First-principles data

Formula; System; Method; Remark; Result
SiO₂(101) surface (α-cristobalite) bearing 4.9 OH/nm² as single silanols; "reaction O-Ni(iPr-amd)* + H2O + H2O → O-Ni(OH)* + HiPr-amd + H2O (co-reactant's ligand exchange; following O-H* + Ni(iPr-amd)2 → O-Ni(iPr-amd)* + HiPr-amd; the grafted Ni is bonded to one O and one OH of the surface; iPr-amd = N,N'-diisopropylacetamidinato), 1.63 nm² cell"; transition-state theory on RPBE//r²SCAN+rVV10; "r2SCAN+rVV10 missed its lab check on barriers; a higher saddle may lie on the way; a spin crossing wasn't calculated; the products lie above the transition state; the reference surface isn't in its lowest form; the reference surface relaxed to a lower form"; "log10 of the rate constant of crossing the barrier in s⁻¹ (from the adsorbed state, 100 °C) 8.6; log10 of the rate constant of crossing the barrier in s⁻¹ (from the adsorbed state, 200 °C) 9.6; log10 of the rate constant of crossing the barrier in s⁻¹ (from the adsorbed state, 300 °C) 10.3; log10 of the rate constant of crossing the barrier in s⁻¹ (from the adsorbed state, 400 °C) 10.7"
Si₀.₅Ge₀.₅(100) with each Si–Ge dimer capped by OH at Si and H at Ge, alternating sides along the row; etch step (*Ge)2(*GeH)Si(OH) + H2O(g) + H2O(g) → (*Ge)2Si(OH)2 + *GeH2 + H2O(g) (H2O breaking the Si-Ge dimer bond, with a second H2O as the proton's relay), at the Si that starts bonded to O at 1.66, Ge at 2.39, Ge at 2.39 and Ge at 2.46 Å, whose 2.46 Å bond breaks, 1.22 nm² cell; transition-state theory on HSE06-D3(BJ)//r²SCAN+rVV10; "r2SCAN+rVV10 missed its lab check on barriers; a higher saddle may lie on the way; one random arrangement of the alloy"; "log10 of the rate constant of crossing the barrier in s⁻¹ (from the adsorbed state, 25 °C) -7.4; log10 of the rate constant of crossing the barrier in s⁻¹ (from the adsorbed state, 250 °C) 0.3; log10 of the rate constant of crossing the barrier in s⁻¹ (from the adsorbed state, 600 °C) 4.3"
Ge(100)-(2×1), with one Cl on each dimer atom; etch step (*Ge)2(*GeCl)GeCl + HF(g) → (*Ge)2GeClF + *GeHCl (HF breaking the Ge-Ge dimer bond), 1.28 nm² cell; transition-state theory on HSE06-D3(BJ)//r²SCAN+rVV10; r2SCAN+rVV10 missed its lab check on barriers; "log10 of the rate constant of crossing the barrier in s⁻¹ (from the adsorbed state, 25 °C) -14.0; log10 of the rate constant of crossing the barrier in s⁻¹ (from the adsorbed state, 250 °C) -2.6"
β-Si₃N₄(0001) terminated with 6.0 OH and 6.0 NH groups per nm²; reaction O-H* + AlMe3 → O-AlMe2* + CH4 (first ligand exchange), 1.50 nm² cell; transition-state theory on rev-vdW-DF2//r²SCAN+rVV10; r2SCAN+rVV10 missed its lab check on barriers; log10 of the rate constant of crossing the barrier in s⁻¹ (from the adsorbed state, 400 °C) 9.0
H:Si(100)-2×1 with both atoms of every dimer singly terminated; reaction Si-H* + InEt3 → Si-InEt2* + C2H6 (ligand exchange on a hydrogen-ended surface), 1.18 nm² cell; transition-state theory on rev-vdW-DF2//r²SCAN+rVV10; not checked against measurements; "log10 of the rate constant of crossing the barrier in s⁻¹ (from the adsorbed state, 100 °C) 1.4; log10 of the rate constant of crossing the barrier in s⁻¹ (from the adsorbed state, 200 °C) 3.7; log10 of the rate constant of crossing the barrier in s⁻¹ (from the adsorbed state, 300 °C) 5.2; log10 of the rate constant of crossing the barrier in s⁻¹ (from the adsorbed state, 400 °C) 6.3"
hydroxylated α-Al₂O₃(0001) slab carrying 15.3 bridging OH groups per square nanometre; reaction O-H* + SiI4 → O-SiI3* + HI (first ligand exchange), 1.37 nm² cell; transition-state theory on r²SCAN+rVV10; this method missed its lab check on barriers; "log10 of the rate constant of crossing the barrier in s⁻¹ (from the adsorbed state, 300 °C) 1.3; log10 of the rate constant of crossing the barrier in s⁻¹ (from the adsorbed state, 400 °C) 3.0"
hydroxyl-terminated β-Ga₂O₃(010), 5.8 terminal OH and 5.8 bridging OH per nm²; reaction O-H* + Sn(iPr)(NMe2)3 → O-Sn(iPr)(NMe2)2* + HNMe2 (first ligand exchange), 1.37 nm² cell; transition-state theory on ωB97M-V//r²SCAN+rVV10; "r2SCAN+rVV10 missed its lab check on barriers; a lower path may exist"; "log10 of the rate constant of crossing the barrier in s⁻¹ (from the adsorbed state, 100 °C) 9.7; log10 of the rate constant of crossing the barrier in s⁻¹ (from the adsorbed state, 200 °C) 10.4; log10 of the rate constant of crossing the barrier in s⁻¹ (from the adsorbed state, 300 °C) 10.8; log10 of the rate constant of crossing the barrier in s⁻¹ (from the adsorbed state, 400 °C) 11.1"
wurtzite-structured ZnO(101̄0) with no adsorbates; reaction SiH(NMe2)3 → SiH(NMe2)2* + NMe2* (dissociative adsorption), 1.34 nm² cell; transition-state theory on r²SCAN+rVV10; "this method missed its lab check on barriers; a lower path may exist; crowded by its periodic images; the saddle may be that of another motion"; "log10 of the rate constant of crossing the barrier in s⁻¹ (from the adsorbed state, 100 °C) 8.3; log10 of the rate constant of crossing the barrier in s⁻¹ (from the adsorbed state, 200 °C) 9.3; log10 of the rate constant of crossing the barrier in s⁻¹ (from the adsorbed state, 300 °C) 9.9; log10 of the rate constant of crossing the barrier in s⁻¹ (from the adsorbed state, 400 °C) 10.4"
bixbyite-structure Y₂O₃(111) surface hydroxylated with 3.1 bridge-bonded OH per nm²; reaction O-H* + ZnEt2 → O-ZnEt* + C2H6 (first ligand exchange), 1.94 nm² cell; transition-state theory on ωB97M-V//r²SCAN+rVV10; r2SCAN+rVV10 missed its lab check on barriers; "log10 of the rate constant of crossing the barrier in s⁻¹ (from the adsorbed state, 100 °C) -2.8; log10 of the rate constant of crossing the barrier in s⁻¹ (from the adsorbed state, 200 °C) 0.5; log10 of the rate constant of crossing the barrier in s⁻¹ (from the adsorbed state, 300 °C) 2.6; log10 of the rate constant of crossing the barrier in s⁻¹ (from the adsorbed state, 400 °C) 4.1"
Ru(101̄0) bearing 1.1 terrace F per nm²; etch step *Ru + *F → RuF(g) (the Ru is an adatom, and takes F from the terrace), 0.92 nm² cell; transition-state theory on rev-vdW-DF2//r²SCAN+rVV10; "not checked against measurements; its electronic state is in doubt; r2SCAN+rVV10's magnetism here may be an artefact; the products lie above the transition state; the saddle may be that of another motion"; "log10 of the rate constant of crossing the barrier in s⁻¹ (25 °C) 9.5; log10 of the rate constant of crossing the barrier in s⁻¹ (250 °C) 10.8; log10 of the rate constant of crossing the barrier in s⁻¹ (600 °C) 11.6"